Q: What does r²SCAN on HSE06 geometries give for N on O's site next to Sc on Zr's site in monoclinic ZrO2 in P21/c (charge +1, spin 1/2, on the O site with 3 Zr at a mean 2.09 Å, about C1 symmetry, nucleus: Zr with 7 O at 2.04 to 2.29 Å, 3.11 Å from the atom with the most spin)?
A: The C<sub>Q</sub>(⁹¹Zr) is -35.8 MHz and the Voronoi spin population of the atom is 0.013 electrons.

Q: What does hybrid DFT (HSE06) give for La on the Hf site neighboring the H interstitial in ordered Hf<sub>0.5</sub>Zr<sub>0.5</sub>O<sub>2</sub> in No. 7 (polar orthorhombic phase, Hf and Zr in alternate (001) planes, charge +1, spin 1/2, about C1 symmetry, nucleus: Zr with 7 O at 2.01 to 2.35 Å, 2.11 Å from the atom with the most spin) (remark: a lower, rearranged state exists)?
A: The C<sub>Q</sub>(⁹¹Zr) is -16.3 MHz, the EFG asymmetry (V<sub>xx</sub> − V<sub>yy</sub>)/V<sub>zz</sub> is 0.76, the Voronoi spin population of the atom is -0.012 electrons, the net s-electron spin within the atom's projector augmented-wave sphere is -0.003 electrons and the d-projected spin magnetization within the atom's PAW sphere is -0.009 electrons.